Calculated properties

With r²SCAN+rVV10 with HSE06 band edges, we obtain for V on Li's site in K2LiInAs2 (Cmce) a unpaired electrons (charge +2) of 2, a unpaired electrons (charge +1) of 3 and a unpaired electrons (charge 0) of 4.
With r²SCAN+rVV10 with HSE06 band edges, we obtain for F on O's site in K3OI (Pm-3m) a transition level above valence band (+1/0) of 2.30 eV and a transition level below conduction band (+1/0) of 0.08 eV.